CuBSSe(010) surface (Cc), d_slab = 14.4 Å / HISS / ionization energy 6.2 eV
Li4CuNCl2(010) surface (Immm), d_slab = 14.7 Å / HISS / ionization energy 2.4 eV
Ba5SSe4 (Immm), (100) surface, 6.9 Å film / PBEsol+D3(BJ) / ionization energy 3.5 eV
Bi3AsS3(010) surface (P21/m), d_slab = 6.2 Å / r2SCAN meta-GGA / ionization energy 4.8 eV
Y3ScC2Se2(11-20) surface (P3m1), d_slab = 3.7 Å / DFT-LDA / ionization energy 4.0 eV
KNaLaNbO5 (P4/nmm), (100) surface, 11.5 Å film / MS0 / ionization energy 4.2 eV
AuO(001) surface (C2/c), d_slab = 5.1 Å / DFT (PBEsol) / ionization energy 6.2 eV
Ba2TaN3(001) surface (C2/c), d_slab = 19.7 Å / HSE12s / ionization energy 4.1 eV